Ir(acac)3 adsorbed on Ir(211) precovered with 5.5 H per nm², 1.82 nm² cell, acac: acetylacetonate by RPBE//rev-vdW-DF2 (remark: the same calculation in rev-vdW-DF2 missed its lab check on clean surfaces) → adsorption energy (negative if bound) 1.12 eV, change in adsorption energy from the clean surface (positive if weaker) 1.46 eV
AlCl2F adsorbed on Al/Ir-terminated IrAl(110) precovered with 11.7 F per nm², 1.02 nm² cell by optB88-vdW//rev-vdW-DF2 (remark: the same calculation in rev-vdW-DF2 missed its lab check on clean surfaces; the surface itself rearranges; an adsorbed state may be short-lived; the layer has a lower arrangement that the search missed; may include a further rebuilding of the surface) → adsorption energy (negative if bound) -1.73 eV
CH₄(ads) on Ti₅Si₃(0001) with Si/Ti termination by optB88-vdW//rev-vdW-DF2 (remark: the same calculation in rev-vdW-DF2 missed its lab check; the program warned about an electronic state) → adsorption energy (negative if bound) -0.24 eV
CO₂ adsorbed on Si(111)-(1×1)-Cl with monolayer Cl termination of the top Si atoms, molecularly adsorbed at 0.87 per nm² by ωB97M-V//r2SCAN+rVV10 (remark: not checked against measurements) → adsorption energy (negative if bound) -0.14 eV
SiMe3(NMe2) adsorbed on fluorinated anatase TiO2(001), with 4.7 terminal F per nm², coverage 0.78 per nm², intact by ωB97M-V//r2SCAN+rVV10 (remark: not checked against measurements; the real surface's reconstruction is left out) → adsorption energy (negative if bound) -1.39 eV
CH₃ on Ru(0001) + 3.1 Me-amd/nm² precoverage, 1.59 nm² cell, Me-amd: N,N'-dimethylacetamidinate by RPBE//rev-vdW-DF2 (remark: the same calculation in rev-vdW-DF2 missed its lab check on clean surfaces) → adsorption energy (negative if bound) -0.68 eV
adsorbed SiF₄ on Si-terminated Mo₃Si(110) carrying 14.8 pre-adsorbed F per nm², surface cell area 1.35 nm² by r2SCAN+rVV10//rev-vdW-DF2 (remark: the same calculation in rev-vdW-DF2 missed its lab check on clean surfaces; the surface itself rearranges; the layer rearranges into a lower form than its reference; may include a further rebuilding of the surface) → adsorption energy (negative if bound) -0.27 eV, change in adsorption energy from the clean surface (positive if weaker) 0.01 eV
CO adsorbed on fluorinated monoclinic ZrO₂(001) with 7.5 bridging F per nm², molecularly adsorbed at 0.93 per nm² by ωB97M-V//r2SCAN+rVV10 (remark: not checked against measurements) → adsorption energy (negative if bound) -0.53 eV
Mo(CO)₆ on the chlorinated monoclinic HfO₂(-111) slab, terminal Cl at 2.3 nm⁻² and bridging Cl at 6.9 nm⁻², molecularly adsorbed at 0.76 per nm² by ωB97M-V//r2SCAN+rVV10 (remark: not checked against measurements) → adsorption energy (negative if bound) -0.54 eV
Mo(PF3)6 adsorbed on Mo(110) precovered with 6.8 NH per nm², 1.75 nm² cell by r2SCAN+rVV10//rev-vdW-DF2 (remark: the same calculation in rev-vdW-DF2 missed its lab check on clean surfaces) → adsorption energy (negative if bound) -0.72 eV, change in adsorption energy from the clean surface (positive if weaker) -0.06 eV
CH₃N(CH₃)CH₂C(CH₃)O on nickel-terminated δ-Ni₂Si(100) (axes b < a < c) with a pre-existing silicon coverage of 15.3 atoms per nm², surface cell area 1.05 nm² by rev-vdW-DF2 (remark: this method missed its lab check on clean surfaces; the surface itself rearranges) → adsorption energy (negative if bound) -2.32 eV, change in adsorption energy from the clean surface (positive if weaker) -0.30 eV
trimethylindium on clean Ni(100), molecularly adsorbed at 1.04 per nm² by r2SCAN+rVV10 (remark: this method missed its lab check; at best metastable, as a reacted form is lower in r2SCAN+rVV10) → adsorption energy (negative if bound) -0.77 eV